tetragonal WMoPt2 (space group P4/mmm) by DFT (r2SCAN) → formation energy -0.2 eV/atom
hexagonal Zr5ZnIn3 (space group P6_3/mcm) by DFT (r2SCAN) → formation energy -0.4 eV/atom
rhombohedral Lu2TaN3I2 (space group R3m) by r2SCAN+rVV10 → formation energy -1.6 eV/atom
Cs3Cr4O12 (space group R3) by r2SCAN+rVV10 → formation energy -2.0 eV/atom
LiRhGe (space group P4/nmm) by DFT (r2SCAN) → formation energy -0.6 eV/atom
orthorhombic DyPtGe (space group Pnma) by DFT (PBE) → formation energy -1.1 eV/atom
monoclinic BiSbTeS2 (space group P2_1/c) by r2SCAN+D4 → formation energy -0.3 eV/atom
rhombohedral GaCrS2 (space group R3m) by r2SCAN+rVV10 → formation energy -0.7 eV/atom
monoclinic Ni9O10 (space group C2/m) by r2SCAN+U → formation energy -1.1 eV/atom
Cs2LiMnO4 (space group Cmc21) by DFT (r2SCAN) → formation energy -2.0 eV/atom
orthorhombic K2WS4 (space group Pnma) by HSEsol → formation energy -1.0 eV/atom
tetragonal Sr2CuO2Br2 (space group I4/mmm) by DFT (r2SCAN) → formation energy -2.2 eV/atom
hexagonal Cr4C2SCl2 (space group P6_3/mmc) by r2SCAN+rVV10 → formation energy -0.7 eV/atom
monoclinic calcium metavanadate (space group C2/m) by r2SCAN+U → formation energy -2.7 eV/atom; vs observed: formation enthalpy -2335.5 kJ/mol (298 K)
orthorhombic GaCrSe3 (space group Pnma) by DFT (PBE) → formation energy -0.6 eV/atom
hexagonal LiLuH3 (space group P6_3/mmc) by DFT (r2SCAN) → formation energy -0.5 eV/atom